Computed values

Li₁₇MnN₆ [Pmmm, #47], element: Mn by r2SCAN+U (U by linear response) → band gap calculated with r2SCAN+U using its own U and without V 0.28 eV